r²SCAN+rVV10 predicts that triclinic Si16S31 (#1) has a calculated VBM–CBM gap of 2.4 eV.

HSE gives rhombohedral ordered Ge0.5Si0.5 (#166) a calculated VBM–CBM gap of 0.8 eV. When Ge0.5Si0.5 (alloy, amorphous) is measured, the optical gap is 1.45 eV (film, hydrogenated a-Si,Ge:H, about 50 at.% Ge, glow discharge, Tauc plot).